Computed values

F_O defect in melt-quenched amorphous InGaZnO4 (quench rate: 270 K/ps), in place of an O atom that was bonded to Ga at 1.90 and 2.04 Å and In at 2.12 and 2.30 Å, Fermi level at the bottom of the conduction band, with 1/2 F2 and 1/2 O2 as references
functional: HSE06 (relaxed in HSE06)
remark: a learned potential made the glass; not checked against measurements; one site in one model; includes a lasting rearrangement of the glass
energy required to form the defect in charge state +1: -0.90 eV

interstitial O near the SiO2/Si0.75Ge0.25(001) interface, with the Si0.75Ge0.25 strained to Si, 1.9 Å into the amorphous SiO2 from interface 1, bonded to 1 Ge + 2 Si at charge +1, bonded to 2 Si at charge -2, Fermi level at the VBM of Si0.75Ge0.25, against O2 molecules
functional: HSE06
remark: one site in one model; not converged with the cell's size; not checked against measurements
formation energy of the -2 charge state: -0.87 eV

an O vacancy holding one H in amorphous In-Ga-Sn oxide (In:Ga:Sn = 4:1:1), mean over sites, Fermi level at the conduction band minimum, against ½O2 and ½H2
functional: r²SCAN
remark: a learned potential made the glass; not checked against measurements; some of its traps are shallow in r2SCAN, and may ionise in a larger cell; at some sites another trap is over 1 eV lower
energy required to form the defect in charge state -1: 4.95 eV

CH2C(CH2)NH adsorbed on the Al-terminated NiAl(100) surface
functional: optB88-vdW//rev-vdW-DF2
remark: the same calculation in rev-vdW-DF2 missed its lab check
formation energy (gas-phase references: CH4, NH3, H2): 0.72 eV

NH2/RuAl(110) with mixed Al/Ru termination
functional: optB88-vdW//rev-vdW-DF2
remark: the same calculation in rev-vdW-DF2 missed its lab check
ΔEf [NH3(g)/H2(g) reference]: -0.63 eV

CH3CHOH adsorbed on Ru(0001) precovered with 1.9 (Cp) per nm², 1.59 nm² cell
functional: optB88-vdW//rev-vdW-DF2
remark: the same calculation in rev-vdW-DF2 missed its lab check on clean surfaces
formation energy (gas-phase references: CH4, H2O, H2): 1.40 eV

As vacancy near the HfO2/Ga-terminated GaAs(001) interface, 1.8 Å into the GaAs from interface 1, the upper cation-terminated (001) face of GaAs against HfO2, at a site bonded to 4 Ga, Fermi level at the VBM of GaAs, against grey As
functional: r²SCAN
remark: one site in one model; the defect moves or rebonds away from this site; not checked against measurements
formation energy of the -4 charge state: 7.24 eV

CHN(CH)CHCHN adsorbed on Co/Si-terminated CoSi2(110)
functional: r²SCAN+rVV10//rev-vdW-DF2
remark: the same calculation in rev-vdW-DF2 missed its lab check
formation energy (gas-phase references: CH4, NH3, H2): 5.96 eV

Ni(CO)3 adsorbed on Si-terminated NiSi2(111) precovered with 15.6 Ni per nm², 1.15 nm² cell
functional: rev-vdW-DF2
remark: this method missed its lab check on clean surfaces
formation energy taking Ni(s), CH4(g), H2O(g) and H2(g) as the reference states: 3.16 eV

O interstitial near the interface between Al2O3 and Ga-terminated GaAs(001), 8.1 Å into the GaAs from interface 2, the lower cation-terminated (001) face of GaAs against Al2O3, bonded to 1 As + 1 Ga at charge 0, bonded to 4 Ga at charge -2, Fermi level at the VBM of GaAs, against O2 molecules
functional: HISS
remark: one site in one model; not checked against measurements
formation energy of the 0 charge state: -0.93 eV
formation energy of the -1 charge state: 1.77 eV
formation energy of the -2 charge state: 2.09 eV

O vacancy near the interface of monoclinic-phase ZrO2(001) on an amorphous SiO2 layer, 6.2 Å into the amorphous SiO2 from interface 2, at a site bonded to 2 Si, Fermi level at the VBM of monoclinic ZrO2, against O2 molecules
functional: r²SCAN
remark: one site in one model; includes a wider rearrangement of the stack; not checked against measurements
formation energy of the +1 charge state: 4.18 eV

Cl-doped amorphous In-Ga-O (one Cl_O, In:Ga = 1:5), site-averaged, EF at the CBM, relative to ½Cl2 and ½O2
functional: DD-PBE0
remark: a learned potential made the glass; not checked against measurements
energy required to form the defect in charge state +1: 2.96 eV